crystal; case; functional; remark; magnitude of the vacuum-level offset between the two faces [eV]
vacuum-separated ZrO2 (-111) slab containing 5 cation layers and constructed from the monoclinic structure (space group P21/c); 1 H2O(ads) per side per cell, cell area 44 Å²; LDA on r²SCAN+rVV10 geometries; "not checked against measurements; sensitive to the arrangement of H"; 0.00
vacuum-separated HfO2 (-111) slab containing 3 cation layers and constructed from the monoclinic structure (space group P21/c); 4 H2O(ads) per side per cell, cell area 44 Å²; r²SCAN on r²SCAN+rVV10 geometries; "not checked against measurements; some molecules are loosely bound and turn easily; sensitive to the arrangement of H"; 0.03